- perovskite SrHfO3 with 1 Sc substituting for Hf and 1 H interstitial per 8 formula units, 0 K clamped monodomain response, lowest-energy atomic arrangement found, zero-stress geometry in P1, axes apc ≤ bpc ≤ cpc: r2SCAN+rVV10 with PBEsol's Born charges and ε∞ (remark: this method missed its lab check) smallest principal value of the zero-frequency dielectric tensor 23.2, intermediate principal static dielectric constant 26.7, maximum principal static relative permittivity 28.7
- 8-formula-unit anatase TiO2 cell containing 1 Ca_Ti and 1 oxygen vacancy (V_O), clamped single-domain crystal at 0 K, lowest-energy atomic arrangement found, optimized at zero stress, space group Cm, referred to ideal anatase axes a ≤ b: DFT (PBEsol) (remark: the same calculation in r2SCAN+rVV10 missed its lab check; the anatase cell is probably only metastable; the cell is polar, so this may be a frozen ferroelectric's response) smallest principal value of the zero-frequency dielectric tensor 21.4, intermediate principal static dielectric constant 36.4, maximum principal static relative permittivity 78.6
- rutile TiO2 with 1 Mg for Ti and 1 W for Ti in 8 formula units, lowest arrangement found, stress-free, space group P1, the ideal rutile cell's axes a ≤ b, single domain at 0 K and fixed strain: r2SCAN+rVV10 with PBEsol's Born charges and ε∞ (remark: this method missed its lab check; the cell is polar, so this may be a frozen ferroelectric's response; undoped rutile TiO2 comes out much too soft) smallest principal value of the zero-frequency dielectric tensor 76.6, intermediate principal static dielectric constant 89.5, maximum principal static relative permittivity 103
- Ca-substituted perovskite BaTiO3 (1 Ca on Ba sites per 8 formula units), stress-free, space group Cm, pseudocubic axes a ≤ b ≤ c, single domain at 0 K and fixed strain: DFT (LDA) (remark: the same calculation in r2SCAN+rVV10 missed its lab check; functionals disagree over twofold along one direction; functionals give different space groups; the cell is polar, so this may be a frozen ferroelectric's response) smallest principal value of the zero-frequency dielectric tensor 40.4, intermediate principal static dielectric constant 307, maximum principal static relative permittivity 432
- Sr4Hf3O10 member of the Ruddlesden-Popper homologous series, stress-free, space group P21/c, the ideal Ruddlesden-Popper cell's axes a ≤ b, single domain at 0 K and fixed strain: DFT (LDA) (remark: the Ruddlesden-Popper cell can't hold tilts that may lower it) smallest principal value of the zero-frequency dielectric tensor 19.2, intermediate principal static dielectric constant 24.2, maximum principal static relative permittivity 29.9
- SrHfO3 perovskite, monodomain (110) epilayer at 0 K, +2% equibiaxial strain, Pnma, pseudocubic a ≤ b, fixed-strain boundary conditions: r2SCAN+rVV10 with PBEsol's Born charges and ε∞ (remark: not checked against measurements) smallest principal value of the zero-frequency dielectric tensor 26.6, intermediate principal static dielectric constant 31.1, maximum principal static relative permittivity 37.8
- anatase TiO2, (112) film at +0.5% biaxial strain, space group C2/c, the ideal anatase cell's axes a ≤ b, single domain at 0 K and fixed strain: DFT (PBEsol) (remark: the same calculation in r2SCAN+rVV10 missed its lab check) smallest principal value of the zero-frequency dielectric tensor 29.9, intermediate principal static dielectric constant 63.6, maximum principal static relative permittivity 66.2
- MgO in the rock-salt structure with Be occupying 4 of the 16 Mg sites in the cell, one quasi-random cell, (111) film clamped to the lattice of NbN, space group P1, pseudocubic axes a ≤ b ≤ c, single domain at 0 K and fixed strain: DFT (PBEsol) (remark: the same calculation in r2SCAN+rVV10 missed its lab check; the rock-salt cell is probably only metastable; the rock-salt cell is far from its ideal form; for one orientation of the dopants; r2SCAN+rVV10 misses the rise in permittivity seen in real (Be,Mg)O films) smallest principal value of the zero-frequency dielectric tensor 6.26, intermediate principal static dielectric constant 8.11, maximum principal static relative permittivity 24.4
- a (001) superlattice of rutile TiO2 and SnO2, 1 and 1 cation planes in turn, stress-free, space group Cmm2, the ideal rutile cell's axes a ≤ b, single domain at 0 K and fixed strain: r2SCAN+rVV10 with PBEsol's Born charges and ε∞ (remark: this method missed its lab check; the cell is polar, so this may be a frozen ferroelectric's response; undoped rutile TiO2 comes out much too soft) smallest principal value of the zero-frequency dielectric tensor 18.1, intermediate principal static dielectric constant 25.0, maximum principal static relative permittivity 61.5
- 8-formula-unit anatase TiO2 cell containing 2 Bi_Ti and 1 oxygen vacancy (V_O), lowest-energy configuration in the search, zero-stress geometry, symmetry P-1, a ≤ b along the parent anatase axes, single-domain crystal at constant strain, 0 K: DFT (PBEsol) (remark: the same calculation in r2SCAN+rVV10 missed its lab check; the anatase cell is probably only metastable) smallest principal value of the zero-frequency dielectric tensor 20.1, intermediate principal static dielectric constant 24.6, maximum principal static relative permittivity 40.9
- perovskite SrTiO3, (111) film clamped to the lattice of SrMoO3, space group Cc, pseudocubic axes a ≤ b ≤ c, single domain at 0 K and fixed strain: DFT (PBEsol) (remark: the same calculation in r2SCAN+rVV10 missed its lab check; functionals disagree over twofold along one direction; functionals give different space groups; the cell is polar, so this may be a frozen ferroelectric's response; omits the quantum motion that keeps real SrTiO3 non-polar) smallest principal value of the zero-frequency dielectric tensor 90.6, intermediate principal static dielectric constant 125, maximum principal static relative permittivity 309
- rutile cell of 8 TiO2 formula units in which 2 Y and 1 Mo occupy Ti sites, most stable configuration found, fully relaxed cell, orthorhombic Imm2, parent rutile axes with a ≤ b, monodomain, constant strain, T = 0 K: DFT (PBEsol) (remark: the same calculation in r2SCAN+rVV10 missed its lab check; the cell is polar, so this may be a frozen ferroelectric's response; undoped rutile TiO2 comes out much too soft) smallest principal value of the zero-frequency dielectric tensor 17.6, intermediate principal static dielectric constant 35.9, maximum principal static relative permittivity 74.7